B3LYP-D4/C-PCM with 12 explicit outer waters gives aqueous [Bi(CH3N5)(OH)2(H2O)3]⁺ (octahedral, singlet, ligand bound by 1 ring N, protonated at ring N; ligand, in any protonation state: 5-aminotetrazolate) an average Bi–N bond distance to the ligand ring of 2.463 Å, an average bismuth–hydroxide bond distance of 2.191 Å, an average Bi–OH₂ bond length of 2.682 Å, a number of H-bonds donated to outer-shell waters of 8 and a number of H-bonds accepted from outer-shell waters of 6.